Calculated properties

| crystal | space group | theory | result |
|---|---|---|---|
| BaCd(SeO₄)₂ | R-3 | r2SCAN | ab-plane effective electron mass 0.46 mₑ; electron effective mass along the c axis 0.55 mₑ |
| Sc2Ni2Sn | Cmmm | r2SCAN | heat of formation -0.59 eV atom⁻¹ |
| Zr3PdPt2In3 | P-62m | r2SCAN | perceptual lightness L* 80; CIELAB a* -3; b* coordinate in CIELAB colour space 7; metric chroma C*_ab 7 |
| CrMn₂Ru | Fm-3m | r2SCAN | electronic density of states at the Fermi level N(E_F) 0.36 per eV per atom |